Calculations on HBr₂ in P1̄ (species: HBr, start: crystal) with r²SCAN+rVV10 yield a HBr release energy of 0.30 eV per molecule and a relative mass loss Δm/m0 for the first HBr release step of 50.3 %.
With DFT-r2SCAN, we obtain for TiAgF₆ in C2 a formation energy of -2.71 eV per atom.
With DFT-r2SCAN, we obtain for NaAlSBr2 in Ima2 a formation energy of -1.43 eV per atom.
Calculations on OsCrSr₂O₆ in P4/nnc with r²SCAN+U yield an atomic volume of 11.9 A^3/atom.